Computed values

Within RPBE on rescaled r2SCAN geometries, He trapped at a vacancy of Al in Mo3Al [Pm-3n] (He next to 12 Mo) (remark: not checked against measurements) is found to have a binding energy of interstitial He to the vacancy (positive if they attract, without zero-point energy) of 2.71 eV and a binding energy of interstitial He to the vacancy (positive if they attract, with zero-point energy from r2SCAN) of 2.74 eV.